Calculated properties

r2SCAN+rVV10 run on Cs9GaO4 (space group I4/mcm), (110) surface, ending in Cs over 4 Cs finished: vacuum work function = 2.12 eV
r²SCAN run on CeCo3B2 (space group P6/mmm), (0001) surface, ending in half a plane of CeB2 over 3 Co finished: vacuum work function = 2.73 eV
r²SCAN run on Cu3Se2 (space group P-421m), (100) surface, ending in half a plane of Cu over Cu and Se finished: vacuum work function = 5.10 eV
r²SCAN run on (0001)-oriented SSn3Zr5 surface (space group P6_3/mcm), top layer a half-occupied layer of Zr2S, then Zr3Sn3 finished: vacuum work function = 3.42 eV